Calculated properties

Formula, Symmetry, Functional, Electronic permittivity, experimental value
cubic barium metastannate, "Pm-3m, No. 221", r²SCAN, 4.35, "electronic permittivity 3.39 (cubic perovskite, single crystal, melt-grown, ellipsometry)"